DFT results

compound	case	functional	remark	relative energy of the parent bulk polymorph, referenced to bulk monoclinic P21/c [meV per cation]
unsupported 5-cation-layer HfO₂ (101) slab cleaved from the tetragonal P42/nmc phase	hkl in the 3.6 × 3.6 × 5.2 Å cell setting, O → 2 F substitution at a coverage of 1 per 45 Å² on each surface	PBEsol on r2SCAN+rVV10 geometries	not checked against measurements	134.8
substrate-free ZrO₂ film 4 cation layers thick, cut parallel to the (110) plane of the non-polar Pbcn crystal	orientation given in the axes of a 5.0 × 5.6 × 5.2 Å cell, both faces clean	LDA on r2SCAN+rVV10 geometries	not checked against measurements	198.1
unsupported 8-cation-layer Hf₀.₅Zr₀.₅O₂ (101) slab cleaved from the tetragonal P42/nmc phase	3.6 × 3.6 × 5.2 Å cell setting, Hf/Zr ordered in alternate layers, 4 O removed per 45 Å² of each surface and 2 F added per atom removed	r2SCAN on r2SCAN+rVV10 geometries	not checked against measurements	114.1